Relaxed structures from a DFT study of Co on Si's site at the 90° Shockley partial in Si (Fd-3m)

They can include metastable forms and reference structures, such as a clean host or a free molecule. Learned potentials proposed many of the starting structures, and made any amorphous part.

The defect in the dipole's cell (CoSi575, charge +1, net moment 1.2 μB), relaxed in r2SCAN:
576
Lattice="18.8602 -18.9094 0.0129 21.0645 18.9094 -0.0214 0 0 15.3992" pbc="T T T"
Si 19.636 -16.151 0.012
Si 21.827 -15.35 0.017
Si 15.059 -13.008 0.01
Si 21.735 -12.991 0.013
Si 17.282 -12.21 0.013
Si 23.922 -12.161 0.013
Si 10.547 -9.876 0.015
Si 17.258 -9.843 0.012
Si 23.899 -9.818 0.012
Si 19.484 -9.056 0.013
Si 19.52 -6.694 0.016
Si 26.132 -6.697 0.011
Si 8.262 -5.888 0.009
Si 15.07 -5.901 0.008
Si 21.748 -5.903 0.014
Si 28.345 -5.934 0.032
Si 15.171 -3.533 0.009
Si 21.855 -3.543 0.02
Si 3.682 -2.761 0.015
Si 17.445 -2.758 0.011
Si 24.089 -2.752 0.018
Si 17.748 -0.407 0.02
Si 1.078 0.394 0.017
Si 19.989 0.395 0.004
Si 20.264 2.747 0.014
Si 26.997 2.709 0.005
Si 33.989 2.687 -0.001
Si 7.34 2.79 0.001
Si 13.746 2.894 0.019
Si 29.313 3.403 0.04
Si 22.513 3.541 0.016
Si 36.204 3.535 -0.007
Si 15.955 3.605 0.01
Si 29.358 5.807 0.019
Si 16.016 5.942 0.009
Si 22.621 5.901 0.01
Si 31.601 6.628 -0.003
Si 18.228 6.709 0.005
Si 24.865 6.675 0.013
Si 24.896 9.042 0.005
Si 18.249 9.057 0.002
Si 20.458 9.847 -0.002
Si 27.132 9.821 0.012
Si 13.841 9.852 0.007
Si 13.812 12.195 0.025
Si 20.423 12.204 -0.01
Si 27.107 12.198 -0.001
Si 22.634 12.992 -0.008
Si 22.536 15.352 -0.015
Si 28.397 -3.593 0.055
Si 30.603 -2.845 0.145
Si 3.345 -0.401 0.074
Si 7.63 0.427 0.071
Si 13.353 0.611 0.267
Si 31.109 -0.609 0.722
Si 11.138 0.615 1.258
Si 33.327 -0.606 1.663
Si 11.722 -3.428 1.808
Si 10.579 2.867 1.761
Si 16.31 -16.151 1.928
Si 18.516 -15.351 1.936
Si 18.415 -12.992 1.935
Si 25.022 -12.96 1.924
Si 13.891 -12.261 1.935
Si 20.625 -12.202 1.936
Si 13.89 -9.868 1.929
Si 20.594 -9.843 1.935
Si 27.187 -9.82 1.911
Si 16.13 -9.067 1.939
Si 29.406 -9.098 1.929
Si 9.432 -9.048 1.941
Si 22.803 -9.044 1.937
Si 29.404 -6.78 1.938
Si 16.167 -6.689 1.944
Si 22.834 -6.692 1.939
Si 9.437 -6.642 1.929
Si 18.413 -5.91 1.942
Si 25.049 -5.911 1.934
Si 11.689 -5.828 1.87
Si 25.139 -3.559 1.944
Si 4.836 -3.539 1.945
Si 18.52 -3.544 1.949
Si 33.75 -2.896 1.919
Si 20.77 -2.753 1.942
Si 14.06 -2.703 1.913
Si 21.036 -0.399 1.938
Si 27.582 -0.427 1.945
Si 23.297 0.395 1.907
Si 37.681 0.396 1.875
Si 23.612 2.744 1.939
Si 4.073 2.759 1.931
Si 16.969 2.756 1.942
Si 32.722 3.376 1.924
Si 19.196 3.543 1.941
Si 25.899 3.504 1.946
Si 6.227 3.606 1.905
Si 12.713 3.731 1.923
Si 32.715 5.792 1.918
Si 19.3 5.9 1.933
Si 25.983 5.875 1.937
Si 12.734 6.039 1.93
Si 14.948 6.747 1.928
Si 21.524 6.694 1.934
Si 8.342 6.766 1.864
Si 28.269 9.021 1.936
Si 14.949 9.078 1.929
Si 21.558 9.055 1.927
Si 17.154 9.847 1.925
Si 23.784 9.842 1.928
Si 17.117 12.19 1.917
Si 23.758 12.208 1.921
Si 19.31 12.989 1.913
Si 25.983 13.002 1.925
Si 19.206 15.341 1.899
Si 21.395 16.142 1.904
Si 21.062 18.5 1.902
Si 31.597 -6.013 2.009
Si 27.353 -2.786 1.971
Si 7.06 -2.709 1.955
Si 14.535 -0.374 2.014
Si 4.477 0.411 1.995
Si 16.754 0.4 1.969
Si 30.371 2.639 2.031
Si 28.25 6.62 1.959
Si 31.579 -3.691 2.069
Si 6.79 -0.343 2.105
Si 29.775 0.343 2.353
Si 11.238 -0.343 3.467
Si 34.275 0.34 3.653
Si 9.469 3.681 3.697
Si 26.088 -9.072 3.843
Si 12.776 -9.035 3.846
Si 12.794 -6.635 3.826
Si 10.663 -2.651 3.756
Si 36.576 -0.417 3.767
Si 1.091 0.4 3.828
Si 26.508 0.371 3.837
Si 33.986 2.702 3.818
Si 13.686 2.784 3.831
Si 36.208 3.531 3.827
Si 9.449 6.006 3.767
Si 18.238 9.037 3.848
Si 20.414 12.194 3.841
Si 27.15 12.245 3.846
Si 22.623 12.983 3.842
Si 22.517 15.342 3.832
Si 18.113 16.144 3.826
Si 19.64 -16.148 3.861
Si 21.829 -15.346 3.866
Si 15.062 -13.012 3.854
Si 21.729 -12.994 3.861
Si 17.285 -12.216 3.859
Si 23.923 -12.197 3.858
Si 10.548 -9.875 3.862
Si 23.888 -9.852 3.859
Si 17.261 -9.85 3.859
Si 19.486 -9.062 3.86
Si 19.521 -6.701 3.862
Si 26.093 -6.744 3.857
Si 28.308 -6.042 3.856
Si 15.056 -5.873 3.867
Si 21.745 -5.906 3.863
Si 8.325 -5.808 3.864
Si 28.328 -3.735 3.87
Si 34.823 -3.614 3.865
Si 15.13 -3.495 3.875
Si 21.85 -3.549 3.864
Si 8.313 -3.392 3.854
Si 3.656 -2.769 3.858
Si 24.075 -2.759 3.864
Si 17.423 -2.744 3.875
Si 3.326 -0.409 3.86
Si 17.724 -0.393 3.936
Si 24.292 -0.404 3.858
Si 13.437 0.425 3.908
Si 19.993 0.396 3.896
Si 20.272 2.749 3.868
Si 26.983 2.7 3.897
Si 7.294 2.891 3.857
Si 22.521 3.541 3.865
Si 15.902 3.556 3.86
Si 29.355 5.821 3.916
Si 15.991 5.911 3.857
Si 22.629 5.906 3.858
Si 31.607 6.631 3.852
Si 18.21 6.685 3.855
Si 24.875 6.687 3.858
Si 11.643 6.77 3.854
Si 11.64 9.089 3.86
Si 24.911 9.061 3.852
Si 13.86 9.81 3.87
Si 20.447 9.836 3.851
Si 27.154 9.851 3.857
Si 13.849 12.13 3.893
Si 16.026 12.953 3.852
Si 30.464 -2.874 4
Si 29.319 3.426 3.977
Si 7.701 0.6 4.122
Si 29.898 -0.631 4.531
Si 9.906 0.605 5.125
Si 27.703 -0.618 5.569
Si 10.445 2.85 5.63
Si 11.713 -3.437 5.742
Si 33.438 -0.432 5.674
Si 37.705 0.396 5.688
Si 8.355 6.746 5.716
Si 21.105 18.509 5.733
Si 16.298 -16.156 5.777
Si 18.507 -15.359 5.786
Si 18.41 -12.998 5.787
Si 25.019 -12.946 5.798
Si 13.941 -12.208 5.78
Si 20.62 -12.21 5.788
Si 20.586 -9.852 5.789
Si 13.916 -9.832 5.77
Si 27.193 -9.83 5.763
Si 9.431 -9.052 5.79
Si 22.794 -9.061 5.783
Si 29.4 -9.067 5.794
Si 16.151 -9.05 5.783
Si 9.436 -6.65 5.786
Si 16.182 -6.682 5.782
Si 22.817 -6.714 5.789
Si 29.4 -6.747 5.801
Si 31.609 -6.015 5.822
Si 18.427 -5.906 5.787
Si 25.028 -5.945 5.782
Si 11.683 -5.835 5.765
Si 4.818 -3.553 5.777
Si 25.091 -3.609 5.791
Si 18.536 -3.546 5.789
Si 27.299 -2.901 5.777
Si 20.786 -2.751 5.792
Si 33.709 -2.797 5.762
Si 7.029 -2.711 5.769
Si 14.022 -2.697 5.824
Si 21.073 -0.401 5.813
Si 4.31 0.403 5.817
Si 23.312 0.402 5.807
Si 4.074 2.77 5.781
Si 16.955 2.752 5.792
Si 23.605 2.752 5.798
Si 19.19 3.536 5.789
Si 25.878 3.525 5.802
Si 32.861 3.508 5.777
Si 6.234 3.627 5.8
Si 12.658 3.584 5.759
Si 12.702 5.93 5.767
Si 19.296 5.897 5.783
Si 25.975 5.891 5.792
Si 32.785 5.88 5.771
Si 14.916 6.696 5.786
Si 21.524 6.686 5.783
Si 28.233 6.652 5.818
Si 14.938 9.035 5.796
Si 21.556 9.049 5.776
Si 28.262 9.041 5.792
Si 17.147 9.813 5.774
Si 23.782 9.833 5.777
Si 17.126 12.155 5.763
Si 23.752 12.2 5.767
Si 19.311 12.985 5.765
Si 25.975 12.99 5.768
Si 19.219 15.344 5.754
Si 21.408 16.145 5.759
Si 31.589 -3.698 5.854
Si 6.522 -0.376 5.881
Si 16.598 0.407 5.862
Si 30.639 2.68 5.875
Si 14.273 -0.335 5.955
Si 31.261 0.378 6.107
Si 9.812 -0.375 7.312
Si 10.41 -2.684 7.598
Si 36.733 -0.411 7.643
Si 26.806 0.328 7.591
Si 34.53 0.373 7.569
Si 9.464 3.676 7.59
Si 9.44 6 7.645
Si 19.635 -16.151 7.715
Si 21.826 -15.35 7.718
Si 15.071 -12.998 7.711
Si 21.735 -12.991 7.714
Si 17.292 -12.203 7.715
Si 23.921 -12.162 7.714
Si 10.551 -9.87 7.716
Si 17.263 -9.837 7.714
Si 23.899 -9.819 7.712
Si 12.786 -9.056 7.698
Si 19.489 -9.052 7.714
Si 26.107 -9.037 7.688
Si 12.817 -6.67 7.677
Si 19.523 -6.69 7.717
Si 26.131 -6.697 7.705
Si 8.262 -5.887 7.71
Si 15.073 -5.898 7.709
Si 21.752 -5.9 7.716
Si 28.345 -5.933 7.721
Si 28.394 -3.591 7.728
Si 34.814 -3.636 7.663
Si 8.186 -3.513 7.698
Si 15.174 -3.53 7.711
Si 21.861 -3.539 7.721
Si 3.682 -2.759 7.717
Si 17.449 -2.755 7.715
Si 24.096 -2.751 7.715
Si 17.757 -0.405 7.731
Si 24.481 -0.411 7.672
Si 1.075 0.394 7.726
Si 20.004 0.394 7.727
Si 20.267 2.746 7.719
Si 27.037 2.688 7.684
Si 34.018 2.703 7.702
Si 7.338 2.79 7.702
Si 13.744 2.894 7.721
Si 22.516 3.538 7.723
Si 36.226 3.547 7.696
Si 15.953 3.606 7.713
Si 29.371 5.807 7.728
Si 16.015 5.943 7.713
Si 22.622 5.899 7.714
Si 31.611 6.637 7.697
Si 11.645 6.746 7.687
Si 18.227 6.709 7.707
Si 24.866 6.673 7.718
Si 24.895 9.042 7.707
Si 11.642 9.071 7.695
Si 18.249 9.056 7.704
Si 13.85 9.83 7.721
Si 20.458 9.848 7.7
Si 27.13 9.825 7.714
Si 13.83 12.163 7.744
Si 20.424 12.205 7.693
Si 27.105 12.202 7.7
Si 16.027 12.94 7.676
Si 22.633 12.994 7.694
Si 22.536 15.354 7.688
Si 18.11 16.134 7.674
Si 30.615 -2.877 7.803
Si 3.342 -0.4 7.779
Si 7.626 0.426 7.771
Si 29.352 3.398 7.756
Si 13.351 0.611 7.969
Si 31.181 -0.636 8.24
Si 11.135 0.614 8.958
Si 33.352 -0.615 9.314
Si 11.722 -3.428 9.508
Si 10.577 2.866 9.462
Si 16.315 -16.15 9.637
Si 18.519 -15.349 9.641
Si 18.418 -12.99 9.638
Si 25.024 -12.955 9.625
Si 13.895 -12.261 9.635
Si 20.627 -12.199 9.638
Si 13.893 -9.867 9.629
Si 20.598 -9.841 9.637
Si 27.189 -9.81 9.612
Si 16.132 -9.065 9.64
Si 29.405 -9.079 9.632
Si 9.433 -9.047 9.642
Si 22.807 -9.04 9.638
Si 29.403 -6.754 9.641
Si 16.17 -6.687 9.645
Si 22.841 -6.689 9.64
Si 9.437 -6.642 9.63
Si 18.418 -5.907 9.644
Si 25.056 -5.905 9.631
Si 11.689 -5.828 9.57
Si 25.15 -3.556 9.639
Si 4.835 -3.537 9.647
Si 33.753 -2.9 9.6
Si 20.784 -2.751 9.647
Si 14.059 -2.703 9.613
Si 27.697 -0.452 9.624
Si 21.092 -0.401 9.648
Si 23.387 0.381 9.62
Si 37.688 0.397 9.612
Si 23.635 2.736 9.637
Si 4.074 2.761 9.633
Si 16.969 2.756 9.643
Si 32.734 3.373 9.621
Si 19.195 3.544 9.642
Si 25.925 3.481 9.633
Si 6.227 3.609 9.606
Si 12.712 3.73 9.624
Si 32.72 5.791 9.616
Si 19.299 5.901 9.634
Si 25.994 5.86 9.632
Si 12.733 6.038 9.633
Si 14.948 6.744 9.637
Si 21.523 6.695 9.635
Si 8.343 6.774 9.566
Si 28.269 9.023 9.636
Si 14.951 9.073 9.645
Si 21.558 9.056 9.628
Si 17.154 9.847 9.627
Si 23.783 9.843 9.628
Si 17.117 12.191 9.619
Si 23.758 12.209 9.622
Si 19.31 12.989 9.617
Si 25.982 13.004 9.626
Si 19.208 15.341 9.605
Si 21.396 16.143 9.611
Si 21.067 18.502 9.623
Si 31.597 -5.996 9.703
Si 18.529 -3.541 9.651
Si 27.364 -2.785 9.653
Si 7.059 -2.709 9.656
Si 14.533 -0.374 9.715
Si 4.476 0.413 9.698
Si 16.751 0.4 9.671
Si 30.413 2.569 9.734
Si 28.254 6.623 9.657
Si 31.571 -3.668 9.762
Si 6.79 -0.342 9.806
Si 29.945 0.195 9.976
Si 11.236 -0.344 11.165
Si 34.192 0.312 11.369
Si 9.469 3.684 11.397
Si 12.776 -9.038 11.546
Si 26.107 -9.036 11.543
Si 12.794 -6.637 11.526
Si 10.662 -2.651 11.456
Si 36.527 -0.423 11.479
Si 1.096 0.404 11.541
Si 33.97 2.682 11.522
Si 13.685 2.782 11.531
Si 36.196 3.52 11.532
Si 9.449 6.01 11.467
Si 31.607 6.625 11.549
Si 18.238 9.039 11.549
Si 24.914 9.056 11.548
Si 20.414 12.194 11.543
Si 27.15 12.246 11.545
Si 22.623 12.983 11.543
Si 22.517 15.341 11.535
Si 18.103 16.145 11.526
Si 19.645 -16.144 11.565
Si 21.834 -15.339 11.569
Si 15.054 -13.022 11.556
Si 21.737 -12.984 11.563
Si 17.28 -12.22 11.561
Si 23.932 -12.181 11.559
Si 10.549 -9.879 11.562
Si 17.26 -9.853 11.56
Si 23.904 -9.831 11.559
Si 19.486 -9.061 11.561
Si 19.527 -6.699 11.563
Si 26.127 -6.696 11.557
Si 28.344 -5.953 11.56
Si 15.055 -5.874 11.566
Si 21.754 -5.902 11.564
Si 8.325 -5.808 11.563
Si 28.396 -3.615 11.574
Si 34.811 -3.612 11.559
Si 15.131 -3.496 11.574
Si 21.869 -3.544 11.567
Si 8.313 -3.392 11.554
Si 3.656 -2.769 11.561
Si 24.103 -2.757 11.57
Si 17.425 -2.744 11.574
Si 30.514 -2.635 11.617
Si 3.33 -0.407 11.567
Si 17.731 -0.394 11.63
Si 24.411 -0.412 11.582
Si 26.691 0.342 11.581
Si 13.433 0.424 11.606
Si 20.005 0.394 11.585
Si 20.277 2.747 11.563
Si 27.009 2.695 11.593
Si 7.295 2.893 11.557
Si 29.327 3.408 11.649
Si 22.528 3.537 11.556
Si 15.902 3.555 11.561
Si 29.363 5.81 11.602
Si 15.992 5.909 11.561
Si 22.632 5.902 11.554
Si 18.209 6.688 11.556
Si 24.879 6.679 11.55
Si 11.642 6.777 11.553
Si 11.637 9.098 11.559
Si 13.852 9.831 11.574
Si 20.447 9.837 11.551
Si 27.154 9.852 11.554
Si 13.833 12.159 11.599
Si 16.019 12.957 11.551
Si 7.704 0.602 11.822
Co 29.707 -0.492 12.151
Si 9.908 0.606 12.825
Si 10.446 2.851 13.329
Si 11.712 -3.439 13.441
Si 33.254 -0.475 13.369
Si 37.676 0.389 13.388
Si 8.357 6.754 13.415
Si 21.088 18.508 13.434
Si 16.29 -16.16 13.479
Si 18.502 -15.36 13.487
Si 18.409 -12.999 13.487
Si 25.023 -12.941 13.497
Si 13.916 -12.237 13.48
Si 20.62 -12.207 13.488
Si 13.903 -9.852 13.469
Si 20.591 -9.848 13.488
Si 27.196 -9.82 13.462
Si 9.431 -9.055 13.487
Si 16.14 -9.062 13.482
Si 22.801 -9.052 13.483
Si 29.4 -9.05 13.49
Si 9.436 -6.653 13.485
Si 16.178 -6.69 13.481
Si 22.832 -6.702 13.489
Si 29.396 -6.724 13.499
Si 18.423 -5.911 13.485
Si 25.046 -5.923 13.487
Si 31.579 -5.935 13.507
Si 11.682 -5.837 13.464
Si 4.82 -3.554 13.477
Si 25.127 -3.584 13.502
Si 31.537 -3.586 13.522
Si 18.536 -3.55 13.486
Si 20.788 -2.753 13.488
Si 27.342 -2.844 13.506
Si 33.701 -2.801 13.464
Si 7.03 -2.711 13.469
Si 14.02 -2.698 13.522
Si 27.822 -0.559 13.484
Si 21.081 -0.403 13.498
Si 4.318 0.406 13.517
Si 23.326 0.399 13.486
Si 16.956 2.749 13.489
Si 4.078 2.772 13.481
Si 23.607 2.75 13.491
Si 32.807 3.444 13.473
Si 19.191 3.537 13.483
Si 25.879 3.522 13.491
Si 6.237 3.631 13.5
Si 12.659 3.585 13.457
Si 32.753 5.836 13.471
Si 12.702 5.931 13.464
Si 19.297 5.897 13.48
Si 25.975 5.888 13.485
Si 28.234 6.648 13.504
Si 14.914 6.701 13.484
Si 21.525 6.686 13.478
Si 14.934 9.043 13.493
Si 21.558 9.048 13.474
Si 28.262 9.037 13.485
Si 17.144 9.818 13.473
Si 23.784 9.831 13.473
Si 17.119 12.16 13.464
Si 23.753 12.197 13.465
Si 19.306 12.986 13.465
Si 25.976 12.989 13.468
Si 19.21 15.344 13.453
Si 21.401 16.145 13.459
Si 6.527 -0.376 13.581
Si 16.594 0.405 13.552
Si 30.559 2.591 13.554
Si 14.27 -0.336 13.651
Si 30.969 0.211 13.886
Si 9.815 -0.375 15.011
Si 34.425 0.347 15.243
Si 10.411 -2.684 15.297
Si 36.664 -0.416 15.323
Si 26.704 0.361 15.345
Si 9.466 3.677 15.288
Si 9.441 6.001 15.342
Si 12.782 -9.061 15.396
Si 26.107 -9.036 15.389
Si 12.814 -6.674 15.375
Si 34.799 -3.633 15.371
Si 8.187 -3.514 15.397
Si 24.414 -0.406 15.389
Si 11.646 6.747 15.381
Si 11.641 9.071 15.386
Si 16.018 12.944 15.378
Si 18.096 16.135 15.371
